Calculated properties

hexagonal GaN, complex formed by phosphorus substituting for nitrogen and manganese substituting for gallium, charge +2, spin 1, about C3v symmetry, nucleus: Mn with 3 N at 1.80 Å and 1 P at 2.16 Å, part of the defect and with the most spin by r2SCAN on HSE06 geometries (remark: transition-metal guests' couplings missed their lab check; the orbital term is left out, and may be large) → ⁵⁵Mn isotropic hyperfine coupling constant -34.5 MHz, ⁵⁵Mn anisotropic hyperfine coupling b (A∥ = a + 2b) 36.7 MHz
monoclinic ZrO2 (space group #14), manganese substituting for zirconium, charge 0, spin 3/2, about C1 symmetry, nucleus: Mn with 6 O at 1.84 to 2.16 Å, part of the defect and with the most spin by PBEsol on HSE06 geometries (remark: transition-metal guests' couplings missed their lab check; the orbital term is left out, and may be large) → ⁵⁵Mn isotropic hyperfine coupling constant -118 MHz, ⁵⁵Mn anisotropic hyperfine coupling b (A∥ = a + 2b) 5.75 MHz